We ran r²SCAN+rVV10 on Se site substituted by CH in free-standing 2D 1T-ZrSe2 (remark: depends on the cell's size; not checked against measurements) and found that its formation energy when neutral (from graphite, H2 gas and solid Se) is 3.04 eV.

We ran rev-vdW-DF2 on Si_Mo–V_S complex in free-standing monolayer 2H-MoS2 (remark: a lower bound, as the guest's own compounds aren't counted; not checked against measurements) and found that its formation energy in charge state 0, Mo-rich conditions, with Si in equilibrium with diamond-structure Si is 3.92 eV and its formation energy in charge state 0, S-rich conditions, with Si in equilibrium with diamond-structure Si is 2.58 eV.